First-principles data

reduced-density amorphous InGaZnO$_4$ (ρ = 5.53 g cm⁻³), O atom (bonded to 1 Ga and 2 Zn; to 2 Ga and 1 Zn without the defect; 3.50 Å from the defect) at an O vacancy holding one H (charge +1; as H on metal; the missing O was bonded to 2 In, 1 Ga and 1 Zn; nearest metals Ga at 1.8 Å, In at 2.2 Å, In at 2.6 Å, Zn at 3.6 Å and Zn at 3.7 Å)
functional: r²SCAN
remark: not checked against measurements; a learned potential made the glass; includes a lasting rearrangement of the glass; without the cell's charged background, about 0.2 eV higher per unit of positive charge; with the core hole its sign may differ
O 1s BE shift (initial state only) vs. mean O BE of the defect-free film: -0.40 eV
initial-state ΔBE(O 1s) vs. the same atom without the defect: 0.37 eV

Al$_4$Ca [No. 139], disorder due to antisite defects, S$_{LRO}$ = 0.75, versus 1 for the ordered crystal and 0 for random site occupancy
functional: r²SCAN on PBEsol geometries
remark: the lattice partly rebuilt itself on relaxing; a cell changed shape, which a film might not allow
approximate relative contribution of calcium to the PDOS at E$_F$: 30 %
approximate relative contribution of aluminum to the PDOS at E$_F$: 70 %